DFT results

Q: What does HSE06 give for interstitial O next to interstitial O in alpha-quartz SiO2 (P3221) (charge 0, spin 1, about C1 symmetry, nucleus: O with 2 Si at 1.61 to 1.62 Å, 2.41 Å from the atom with the most spin)?
A: The ¹⁷O A-tensor eigenvalue of smallest magnitude is -1.61 MHz, the ¹⁷O HFC principal value A_ii (second largest in magnitude) is -2.13 MHz, the ¹⁷O A-tensor eigenvalue of largest magnitude is -5.65 MHz and the core spin-polarisation contribution to A_iso(¹⁷O) is 0.80 MHz.